Within PBEsol, ZrS2 (P21/c) (+2.4% biaxial strain in the (001) plane, other dimensions held) is found to have a hole eff. mass (directional harmonic avg.) of 0.470 mₑ, a total energy per atom referenced to zero strain of 13.33 meV/atom and an average in-plane stress (σ_xx + σ_yy)/2 (tensile > 0) of 4.411 GPa.

Janus SnSSe (+2.4% strain applied along the [11-20] axis) was studied in PBE+D3(BJ), where its hole eff. mass (directional harmonic avg.) equals 0.647 mₑ, its total energy per atom referenced to zero strain equals 4.178 meV/atom and its applied uniaxial stress (σ > 0 for tension) equals 2.221 GPa.